DFT results

According to HSE06, ordered CGe$_{0.4}$Si$_{0.6}$ in R3m (remark: doubtful: it includes the strain energy of another functional's geometry) has a ΔE$_f$ of 0.62 eV per atom.

At the PBEsol level, Li$_2$S$_4$SiZn in I$\bar{4}$2m shows a ΔE$_f$ of -1.02 eV per atom.

According to SCAN+rVV10, AgAuCu$_2$In$_4$Ni$_2$ in Cm (remark: doubtful: it includes the strain energy of another functional's geometry) has a ΔE$_f$ of -0.13 eV per atom.

At the LAK level, Li2PbCl4 in C2/m (remark: doubtful: it includes the strain energy of another functional's geometry) shows a ΔE$_f$ of -1.86 eV per atom.

At the r²SCAN level, Ga$_5$In$_2$Sb$_7$ in R3m shows a ΔE$_f$ of -0.21 eV per atom.

At the SOGGA level, ordered SrCaMgSb$_{0.5}$As$_{0.5}$P in Cm shows a ΔE$_f$ of -0.98 eV per atom.

According to HSE06, LuBiO4 in P2/c (remark: doubtful: it includes the strain energy of another functional's geometry) has a ΔE$_f$ of -1.98 eV per atom.

According to HSE06, ordered Sc$_{0.5}$In$_{0.25}$Al$_{0.25}$N in P3m1 has a ΔE$_f$ of -1.20 eV per atom.

At the PET-OMAD-S (machine-learned potential) level, Bi$_2$CaIn$_4$ in C2/m shows a ΔE$_f$ of -0.22 eV per atom.

According to RPA@PBEsol, FeCoSi2 in P4/mmm (remark: doubtful: it includes the strain energy of another functional's geometry) has a ΔE$_f$ of -0.25 eV per atom.

At the BEEF-vdW level, TaHfC2 in R3m (remark: doubtful: it includes the strain energy of another functional's geometry) shows a ΔE$_f$ of -0.57 eV per atom.

According to r²SCAN, ordered InP$_{0.25}$As$_{0.75}$ in P$\bar{4}$m2 has a ΔE$_f$ of -0.38 eV per atom.

At the LDA level, Ba2Ir2RhAuB4 in C222 shows a ΔE$_f$ of -0.31 eV per atom.

According to PBEsol, BaGa$_2$ in I4$_1$/amd has a ΔE$_f$ of -0.42 eV per atom.

At the SOGGA11 level, AuCaZn$_3$ in I4mm shows a ΔE$_f$ of -0.41 eV per atom.

According to HSE06, Al5Sn in Cmmm (remark: doubtful: it includes the strain energy of another functional's geometry) has a ΔE$_f$ of 0.13 eV per atom.

According to RPA@r2SCAN, AlAu$_2$Hf in Fm$\bar{3}$m has a ΔE$_f$ of -0.47 eV per atom.

At the LDA level, Mg2SSe in I-42d shows a ΔE$_f$ of -1.30 eV per atom.

At the revTPSS level, Cs3OI in Pm-3m shows a ΔE$_f$ of -1.27 eV per atom.

At the r²SCAN level, CuGaSSe in I212121 shows a ΔE$_f$ of -0.65 eV per atom.

According to PBEsol, AlN$_7$Sc$_5$Y in R3m has a ΔE$_f$ of -1.87 eV per atom.

According to LDA, ordered Ba$_{0.25}$Sr$_{0.75}$Al$_2$ in P3m1 (remark: doubtful: it includes the strain energy of another functional's geometry) has a ΔE$_f$ of -0.27 eV per atom.

According to rMS-RPBEl, AuGeLa$_2$ in Amm2 has a ΔE$_f$ of -0.87 eV per atom.

At the vdW-DF-cx level, ordered KCuSe$_{0.5}$S$_{0.5}$ in C2/m (remark: doubtful: it includes the strain energy of another functional's geometry) shows a ΔE$_f$ of -0.76 eV per atom.